Computed values

Calculations on the gas-phase dissociative electron attachment e⁻ + ZnMe(NSi2H6) → Zn(NSi2H6)⁻ + CH3 with B2GP-PLYP-D3(BJ)//ωB97X-D3(BJ) (remark: not checked against measurements) yield a thermodynamic energy threshold E_thr at 0 K of 1.14 eV.
With r2SCAN-D4//ωB97X-D3(BJ), we obtain for the gas-phase dissociative electron attachment e⁻ + ZrCl2(OiPr) → ZrCl2⁻ + OiPr (remark: not checked against measurements) a thermodynamic energy threshold E_thr at 0 K of 3.87 eV.
With PBE0-D3(BJ)//ωB97X-D3(BJ), we obtain for the gas-phase dissociative ionization e⁻ + Cl2 → Cl⁺ + Cl + 2 e⁻ (parent molecule: chlorine) a thermodynamic energy threshold E_thr at 0 K of 15.46 eV.
Calculations on the gas-phase dissociative electron attachment e⁻ + Ta(iPr)F4 → TaF4 + iPr⁻ with PBE0-D3(BJ)//ωB97X-D3(BJ) (remark: not checked against measurements) yield a thermodynamic energy threshold E_thr at 0 K of 3.03 eV.
With CCSD(T)//ωB97X-D3(BJ), we obtain for the gas-phase dissociative electron attachment e⁻ + P(SH)2 → P(SH)⁻ + SH (remark: not checked against measurements) a thermodynamic energy threshold E_thr at 0 K of 1.37 eV.
Calculations on the gas-phase dissociative ionization e⁻ + TiMeF3 → TiF3 + CH3⁺ + 2 e⁻ with r2SCAN-D4//ωB97X-D3(BJ) (remark: not checked against measurements) yield a thermodynamic energy threshold E_thr at 0 K of 12.68 eV.
With ωB97M-V//ωB97X-D3(BJ), we obtain for the gas-phase ion-pair formation e⁻ + Mo(CO)(N2) → Mo(N2)⁻ + CO⁺ + e⁻ (remark: not checked against measurements; a ground state's spin is unsure) a thermodynamic energy threshold E_thr at 0 K of 14.52 eV.
Calculations on the gas-phase dissociative ionization e⁻ + Ru(allyl)Br(CO)3 → Ru(allyl)(CO)3 + Br⁺ + 2 e⁻ with B2GP-PLYP-D3(BJ)//ωB97X-D3(BJ) (remark: not checked against measurements) yield a thermodynamic energy threshold E_thr at 0 K of 14.69 eV.
With r2SCAN-D4//ωB97X-D3(BJ), we obtain for the reaction GeF(OH)3(g) + e⁻ → GeF(OH)2(g) + OH⁻(g) (remark: not checked against measurements) a thermodynamic energy threshold E_thr at 0 K of 2.60 eV.
Calculations on the gas-phase dissociative ionization e⁻ + SiMeEt → SiEt + CH3⁺ + 2 e⁻ with PBE0-D3(BJ)//ωB97X-D3(BJ) (remark: not checked against measurements) yield a thermodynamic energy threshold E_thr at 0 K of 13.06 eV.
With ωB97M-V//ωB97X-D3(BJ), we obtain for the CF2Br⁺ + H + 2e⁻ channel in electron ionization of gaseous CHF2Br a thermodynamic energy threshold E_thr at 0 K of 12.53 eV.
With PBE0-D3(BJ)//ωB97X-D3(BJ), we obtain for dissociative ionization of gaseous MoF5(SH) into MoF4(SH) + F⁺ + 2 e⁻ by electron impact (remark: not checked against measurements) a thermodynamic energy threshold E_thr at 0 K of 20.36 eV.
Calculations on dissociative electron attachment to gas-phase SiF2ClI yielding F⁻ and SiFClI with PBE0-D3(BJ)//ωB97X-D3(BJ) (remark: not checked against measurements) yield a thermodynamic energy threshold E_thr at 0 K of 3.10 eV.
Calculations on the gas-phase dissociative ionization e⁻ + CrO2HEt → CrO2Et⁺ + H + 2 e⁻ with ωB97M-V//ωB97X-D3(BJ) (remark: not checked against measurements) yield a thermodynamic energy threshold E_thr at 0 K of 11.21 eV.
Calculations on the gas-phase electron-impact dissociative ionization e + GaH(NH3) → GaH⁺ + NH3 + 2e with PBE0-D3(BJ)//ωB97X-D3(BJ) (remark: not checked against measurements) yield a thermodynamic energy threshold E_thr at 0 K of 8.79 eV.
With CCSD(T)//ωB97X-D3(BJ), we obtain for gas-phase CO⁺ formation via e⁻ + CoH(CO)3 → CoH(CO)2 + CO⁺ + 2e⁻ (remark: not checked against measurements; some of this molecule's thresholds have a large triples correction) a thermodynamic energy threshold E_thr at 0 K of 15.90 eV.
With B2GP-PLYP-D3(BJ)//ωB97X-D3(BJ), we obtain for dissociative electron attachment to gas-phase HfHCl2 yielding H⁻ and HfCl2 (remark: not checked against measurements; spin-contaminated) a thermodynamic energy threshold E_thr at 0 K of 2.47 eV.
Calculations on gas-phase negative ion formation via e⁻ + GeH2I → GeH2⁻ + I with ωB97M-V//ωB97X-D3(BJ) (remark: not checked against measurements) yield a thermodynamic energy threshold E_thr at 0 K of 0.68 eV.
Calculations on the dipolar dissociation (DD) channel e⁻ + WOS2 → S⁻ + [WOS]⁺ + e⁻ (gas phase) with CCSD(T)//ωB97X-D3(BJ) (remark: not checked against measurements; some of this molecule's thresholds have a large triples correction) yield a thermodynamic energy threshold E_thr at 0 K of 10.88 eV.
Calculations on the gas-phase dissociative electron attachment e⁻ + SiMe3(OPh) → SiMe2(OPh) + CH3⁻ with ωB97M-V//ωB97X-D3(BJ) (remark: not checked against measurements) yield a thermodynamic energy threshold E_thr at 0 K of 4.03 eV.
Calculations on the electron-induced dipolar dissociation of gaseous YH2(NH2) into YH2⁺ and NH2⁻ with ωB97M-V//ωB97X-D3(BJ) (remark: not checked against measurements) yield a thermodynamic energy threshold E_thr at 0 K of 9.89 eV.
With r2SCAN-D4//ωB97X-D3(BJ), we obtain for gas-phase negative ion formation via e⁻ + GaH(PH3) → Ga(PH3)⁻ + H (remark: not checked against measurements) a thermodynamic energy threshold E_thr at 0 K of 2.16 eV.
With ωB97M-V//ωB97X-D3(BJ), we obtain for the gas-phase dissociative ionization e⁻ + CrCl3 → CrCl2 + Cl⁺ + 2 e⁻ (remark: not checked against measurements) a thermodynamic energy threshold E_thr at 0 K of 15.81 eV.
With CCSD(T)//ωB97X-D3(BJ), we obtain for the gas-phase dissociative electron attachment e⁻ + InH2(SMe) → InH2 + SMe⁻ (remark: not checked against measurements) a thermodynamic energy threshold E_thr at 0 K of 1.33 eV.